Simulation summary

Task: estimate the r2SCAN result for iridarsenite (iridium diarsenide) (No. 14).
Answer: computed lowest direct bandgap 1.204 eV

Q: What does BEEF-vdW give for MoZrSnSe6 (No. 146)?
A: The computed lowest direct bandgap is 0.330 eV.

Task: estimate the DD-r2SCANH result for Ga2AlBN4 (No. 111) (+0.75% (001) biaxial strain).
Answer: computed lowest direct bandgap 4.703 eV

Task: estimate the vdW-DF2 result for NaSrZnBi (No. 216) (fixed NaSrHgBi cell).
Answer: computed lowest direct bandgap 0.502 eV